{"formula": "Y3NbO7", "sg": "Cmmm", "xc": "DFT-r2SCAN", "volume per atom [Å^3/atom]": 13.4}
{"formula": "Sb2SiWO8", "sg": "Pm", "xc": "rev-vdW-DF2", "volume per atom [Å^3/atom]": 15.6}
{"formula": "NbRu3Al2", "sg": "Cmmm", "case": "+1.2% uniaxial strain along [001]", "xc": "MACE-MPA-0 (machine-learned potential)", "volume per atom [Å^3/atom]": 14.6}
{"formula": "delafossite PtCoO2", "xc": "DFT-PBE", "volume per atom [Å^3/atom]": 10.5}
{"formula": "TiMo3C4", "sg": "C2/m", "xc": "DFT-PBEsol", "volume per atom [Å^3/atom]": 10.0}
{"formula": "PdPt", "sg": "R-3m", "xc": "DFT (LDA)", "volume per atom [Å^3/atom]": 14.4}
{"formula": "NbZrN2", "sg": "P-6m2", "xc": "DFT-r2SCAN", "volume per atom [Å^3/atom]": 11.5}
{"formula": "YScO3", "sg": "P3m1", "case": "4.5 GPa", "xc": "DFT-r2SCAN", "volume per atom [Å^3/atom]": 12.0}